Computed values

Task: estimate the HSE result for an added P atom (bonded to 3 C at 1.89 Å; 0.6 Å into the 4H-SiC from the interface at the Si face (0001) of 4H-SiC) at a C dangling bond (backed by three C, a C on a Si site of the top layer) with P in place of the C (charge 0; 0.6 Å into the 4H-SiC from the interface at the Si face (0001) of 4H-SiC) in a stack of SiO2 on the {0001} faces of 4H-SiC (structural model 4) (remark: one small model of the interface).
Answer: net charge on P from ground-state IAO population analysis 0.57 e